Computed values

Au1 O2 Rh1 (#166) by PBEsol => conduction-band effective mass 0.52 m0